{"compound": "LaY3Se8", "space_group": "Cm", "method": "HSE", "transverse speed of sound in a polycrystal [km/s]": 2.103, "elastic Debye temperature [K]": 232.8}
{"compound": "MoMn4", "space_group": "I4/m", "method": "GGA-PBEsol", "transverse speed of sound in a polycrystal [km/s]": 3.131, "elastic Debye temperature [K]": 462.3}